chalcopyrite AgGaSe2 (I-42d), Se vacancy / DD-RSH-CAM / (0/+2) charge transition level above the VBM: 0.81 eV / (0/+2) charge transition level below the CBM: 1.08 eV / (-1/0) charge transition level above the VBM: 1.51 eV / (-1/0) charge transition level below the CBM: 0.38 eV
cubic zinc(II) sulfide, sulfur vacancy defect (VS) / DD-RSH-CAM / (0/+2) charge transition level above the VBM: 1.98 eV / (0/+2) charge transition level below the CBM: 2.11 eV / (-1/0) charge transition level above the VBM: 3.66 eV / (-1/0) charge transition level below the CBM: 0.43 eV / (-2/-1) charge transition level above the VBM: 3.87 eV / (-2/-1) charge transition level below the CBM: 0.21 eV